* FePd8 (301) surface [I4/mmm, #139]: DFT (r2SCAN) r2SCAN molecular adsorption energy of CH4 -0.11 eV
* La3AuCl3 [I4132], (110) surface: DFT (r2SCAN) r2SCAN molecular adsorption energy of CH4 -0.19 eV
* Sr2PtZn3 (20-1) surface [Cm, #8]: DFT (r2SCAN) r2SCAN molecular adsorption energy of CH4 -0.09 eV
* Cu2Ga2TeS3 [C2], (101) surface: DFT (r2SCAN) r2SCAN molecular adsorption energy of CH4 -0.10 eV
* Hf4Zr3N8 (20-1) surface [C2/m, #12]: DFT (r2SCAN) r2SCAN molecular adsorption energy of CH4 -0.18 eV
* iota-phase Ce7O12 (0001) surface: DFT (r2SCAN) r2SCAN molecular adsorption energy of CH4 -0.19 eV
* B-diniobium pentoxide (111) surface: DFT (r2SCAN) r2SCAN molecular adsorption energy of CH4 -0.15 eV
* Y4Ge3 (211) surface [I-43d, #220]: DFT (r2SCAN) r2SCAN molecular adsorption energy of CH4 -0.29 eV
* Sc2Ag2Zn15 (0001) surface [R-3m, #166]: DFT (r2SCAN) r2SCAN molecular adsorption energy of CH4 -0.13 eV
* Ta3B2 (001) surface [P4/mbm, #127]: DFT (r2SCAN) r2SCAN molecular adsorption energy of CH4 -0.33 eV
* Sr3Ta4O12 (100) surface [Im-3m, #229]: DFT (r2SCAN) r2SCAN molecular adsorption energy of CH4 -0.23 eV
* In7AlSb8 (110) surface [F-43m, #216]: DFT (r2SCAN) r2SCAN molecular adsorption energy of CH4 -0.09 eV
* Cs2NiO2 [I4/mmm], (110) surface: DFT (r2SCAN) r2SCAN molecular adsorption energy of CH4 -0.11 eV
* MgVSi2O6 (010) surface [C2/c, #15]: DFT (r2SCAN) r2SCAN molecular adsorption energy of CH4 -0.31 eV
* wurtzite-stannite copper cadmium germanium sulfide (210) surface: DFT (r2SCAN) r2SCAN molecular adsorption energy of CH4 -0.17 eV
* Ti5Mo3 (001) surface [Pmm2, #25]: DFT (r2SCAN) r2SCAN molecular adsorption energy of CH4 -0.10 eV